DFT results

We ran scalar-relativistic PBE0 on the Nb–I pair (neutral atoms, isolated) (lowest potential curve found, separated-atom asymptote set to zero) (remark: not checked against measurements) and found that its interatomic potential at 0.8 Å is 625.6 eV, its interatomic potential at 0.9 Å is 398.6 eV, its interatomic potential at 1 Å is 264.2 eV, its interatomic potential at 1.1 Å is 178.2 eV, its interatomic potential at 1.2 Å is 121.0 eV and its interatomic potential at 1.3 Å is 82.82 eV.

When the Ti–Cs pair (neutral atoms, isolated) (lowest potential curve found, separated-atom asymptote set to zero) is calculated with scalar-relativistic ωB97M-V (remark: not checked against measurements), the interatomic potential at 1.3 Å is 58.06 eV, the interatomic potential at 1.4 Å is 40.69 eV, the interatomic potential at 1.5 Å is 28.31 eV, the interatomic potential at 1.6 Å is 19.62 eV, the interatomic potential at 1.8 Å is 9.352 eV and the interatomic potential at 2 Å is 4.354 eV.

When the Li–S pair (neutral atoms, isolated) (lowest potential curve found, separated-atom asymptote set to zero) is calculated with scalar-relativistic MP2 (remark: not checked against measurements), the interatomic potential at 0.05 Å is 9862.7 eV, the interatomic potential at 0.07 Å is 6307.6 eV, the interatomic potential at 0.1 Å is 3763.4 eV, the interatomic potential at 0.125 Å is 2650.7 eV, the interatomic potential at 0.15 Å is 1961.5 eV and the interatomic potential at 0.25 Å is 806.0 eV.

We ran scalar-relativistic ωB97M-V on an isolated pair of neutral K and Pb atoms (lowest electronic state found, relative to the separate atoms) (remark: not checked against measurements; lacks spin-orbit coupling, which matters here) and found that its interatomic potential at 1.6 Å is 21.24 eV, its interatomic potential at 1.8 Å is 10.57 eV, its interatomic potential at 2 Å is 5.232 eV, its interatomic potential at 2.2 Å is 2.504 eV, its interatomic potential at 2.4 Å is 0.750 eV and its interatomic potential at 2.6 Å is -0.297 eV.

We ran scalar-relativistic CCSD(T) on the S–As pair (neutral atoms, isolated) (lowest potential curve found, separated-atom asymptote set to zero) (remark: not checked against measurements) and found that its interatomic potential at 1.5 Å is 5.278 eV, its interatomic potential at 1.6 Å is 1.174 eV, its interatomic potential at 1.8 Å is -2.738 eV and its interatomic potential at 2 Å is -3.680 eV.

We ran scalar-relativistic PBE0 on the F–Hf pair (neutral atoms, isolated) (lowest potential curve found, separated-atom asymptote set to zero) (remark: not checked against measurements) and found that its interatomic potential at 0.2 Å is 10149.9 eV, its interatomic potential at 0.25 Å is 6206.6 eV, its interatomic potential at 0.3 Å is 4016.3 eV, its interatomic potential at 0.35 Å is 2668.7 eV, its interatomic potential at 0.4 Å is 1830.2 eV and its interatomic potential at 0.45 Å is 1295.8 eV.

When the Kr–Os pair (neutral atoms, isolated) (lowest potential curve found, separated-atom asymptote set to zero) is calculated with scalar-relativistic PBE0 (remark: not checked against measurements), the interatomic potential at 0.35 Å is 9306.1 eV, the interatomic potential at 0.4 Å is 6390.7 eV, the interatomic potential at 0.45 Å is 4509.0 eV, the interatomic potential at 0.5 Å is 3212.7 eV, the interatomic potential at 0.6 Å is 1686.1 eV and the interatomic potential at 0.7 Å is 957.1 eV.

We ran scalar-relativistic CCSD(T) on the In–Pt pair (neutral atoms, isolated) (lowest potential curve found, separated-atom asymptote set to zero) (remark: not checked against measurements; lacks spin-orbit coupling, which matters here) and found that its interatomic potential at 1.8 Å is 5.353 eV, its interatomic potential at 2 Å is -0.489 eV and its interatomic potential at 2.2 Å is -2.629 eV.

We ran scalar-relativistic PBE0 on the C–Cu pair (neutral atoms, isolated) (lowest potential curve found, separated-atom asymptote set to zero) (remark: not checked against measurements) and found that its interatomic potential at 1.5 Å is -1.404 eV.

We ran scalar-relativistic PBE0 on the F–Lu pair (neutral atoms, isolated) (lowest potential curve found, separated-atom asymptote set to zero) (remark: not checked against measurements) and found that its interatomic potential at 1.1 Å is 30.77 eV, its interatomic potential at 1.2 Å is 16.29 eV, its interatomic potential at 1.3 Å is 6.901 eV, its interatomic potential at 1.4 Å is 0.840 eV, its interatomic potential at 1.5 Å is -2.961 eV and its interatomic potential at 1.6 Å is -5.232 eV.

When the S–I pair (neutral atoms, isolated) (lowest potential curve found, separated-atom asymptote set to zero) is calculated with scalar-relativistic ωB97M-V (remark: not checked against measurements), the interatomic potential at 2 Å is -1.190 eV and the interatomic potential at 2.2 Å is -2.273 eV.

We ran scalar-relativistic MP2 on the As–Ir pair (neutral atoms, isolated) (lowest potential curve found, separated-atom asymptote set to zero) (remark: not checked against measurements) and found that its interatomic potential at 0.5 Å is 3016.8 eV, its interatomic potential at 0.6 Å is 1573.9 eV, its interatomic potential at 0.7 Å is 874.8 eV, its interatomic potential at 0.8 Å is 517.6 eV and its interatomic potential at 0.9 Å is 317.9 eV.